Computed values

formula; space group; theory; optical dielectric constant (real part, 633 nm); imaginary part of the relative permittivity at 633 nm
Pt3AuZn2; P4/mmm; DFT-r2SCAN; -6.9; 20
YPd2O4; I41/a; DFT-r2SCAN; 4.6; 1.5
LaPd7P2; I4/mmm; DFT-r2SCAN; 6.9; 17
YAuBi2; P4/nmm; r2SCAN+rVV10; -7.7; 30
LaPd2Si; Cmcm; DFT-r2SCAN; -0.33; 12
HfPtCuZn; F-43m; DFT-r2SCAN; -6.1; 9.4
Ta4C2SbP; P-6m2; DFT-r2SCAN; 2.0; 24
La2Rh3Cu; R-3m; DFT-r2SCAN; -3.0; 27
ScZr2Sn; P4/mmm; DFT-r2SCAN; -3.5; 14
Ir2HfIn; I4/mmm; DFT-r2SCAN; 14; 14
V2MoMn; Fm-3m; DFT-r2SCAN; 6.8; 26
Sc3SbTe2; Immm; r2SCAN+rVV10; 4.9; 6.5
ZrTi2Ge; Cmcm; DFT-r2SCAN; 0.47; 18
ZrBi2; I4/mcm; r2SCAN+rVV10; 11; 32
CaPd3S4; Pm-3n; DFT-r2SCAN; 9.1; 17
LaScPt2Cu; I-4m2; DFT-r2SCAN; 2.0; 13
Ti2SbSe6; C2/m; r2SCAN+rVV10; 5.1; 7.7
HfTaZn4; F-43m; DFT-r2SCAN; -0.76; 17
SrIrPdAl5; Imm2; DFT-r2SCAN; -8.3; 12
SrCoNiAs2; I-4m2; DFT-r2SCAN; -2.8; 9.7
FeRh2Pt; I-4m2; DFT-r2SCAN; -19; 46
V2Ir9Cu; P4/mmm; DFT-r2SCAN; -15; 51
Heusler ScPd2Al; Fm-3m; DFT-r2SCAN; -5.6; 5.6
ZrMnGe2; P4/nmm; DFT-r2SCAN; 3.8; 25